DFT results

orthorhombic ordered Hf$_{0.5}$Ti$_{0.5}$WO$_4$ in Cmmm, no. 65, (010) surface plane, d$_{slab}$ = 3.4 Å by PBEsol => mean nearest-neighbor separation 1.941 angstrom, film thickness (nucleus to nucleus) 2.506 angstrom, separation of the closest pair of atoms 1.925 angstrom
rhombohedral NaCu$_4$Sb$_2$ in R$\bar{3}$m, no. 166, (11$\bar{2}$0) surface plane, d$_{slab}$ = 8.6 Å by PBE => mean nearest-neighbor separation 2.632 angstrom, film thickness (nucleus to nucleus) 6.998 angstrom, separation of the closest pair of atoms 2.463 angstrom
monoclinic BiSbSeTe$_2$ in C2/m, no. 12, sheet, N = 2 layers by PBE+D3(BJ) => mean nearest-neighbor separation 2.999 angstrom, thickness between the outermost atoms 17.11 angstrom, average interlayer distance d 9.912 angstrom
orthorhombic CoAuInBi in Pmn2$_1$, no. 31, (010) surface plane, d$_{slab}$ = 21.3 Å by PBEsol => mean nearest-neighbor separation 2.643 angstrom, film thickness (nucleus to nucleus) 21.02 angstrom, separation of the closest pair of atoms 2.594 angstrom
cubic IrO$_2$ in Pa$\bar{3}$, no. 205, (110) surface plane, d$_{slab}$ = 3.4 Å by PBEsol => mean nearest-neighbor separation 1.882 angstrom, film thickness (nucleus to nucleus) 3.132 angstrom, separation of the closest pair of atoms 1.861 angstrom
2H-InAs, (10$\bar{1}$0) surface plane, d$_{slab}$ = 14.9 Å by PBEsol => mean nearest-neighbor separation 2.611 angstrom, film thickness (nucleus to nucleus) 12.99 angstrom, separation of the closest pair of atoms 2.550 angstrom
chalcopyrite CuInSe2 in I-42d, (110) surface, 8.3 Å film by PBE => mean nearest-neighbor separation 2.442 angstrom, film thickness (nucleus to nucleus) 6.712 angstrom, separation of the closest pair of atoms 2.341 angstrom
trigonal HfTa$_2$C$_3$ in P$\bar{3}$m1, no. 164, (10$\bar{1}$0) surface plane, d$_{slab}$ = 11.0 Å by PBEsol => mean nearest-neighbor separation 2.114 angstrom, film thickness (nucleus to nucleus) 9.786 angstrom, separation of the closest pair of atoms 1.993 angstrom
GaN, (10$\bar{1}$0) surface plane, d$_{slab}$ = 8.3 Å by PBEsol => mean nearest-neighbor separation 1.872 angstrom, film thickness (nucleus to nucleus) 6.390 angstrom, separation of the closest pair of atoms 1.811 angstrom
TiSb$_2$, (101) film, thickness of about 11 Å, with substitution of the outermost Sb by Pb by PBEsol => mean nearest-neighbor separation 2.779 angstrom, thickness between the outermost atoms 9.499 angstrom, separation between a replacement atom and the closest atom in the rest of the thin film 2.841 angstrom
NiCu5 in C2/m, (100) surface, 8.2 Å film by r2SCAN => mean nearest-neighbor separation 2.478 angstrom, film thickness (nucleus to nucleus) 6.162 angstrom, separation of the closest pair of atoms 2.457 angstrom
rocksalt NbC in Fm$\bar{3}$m, no. 225, (001) surface plane, d$_{slab}$ = 17.7 Å by LDA => mean nearest-neighbor separation 2.176 angstrom, film thickness (nucleus to nucleus) 15.61 angstrom, separation of the closest pair of atoms 2.074 angstrom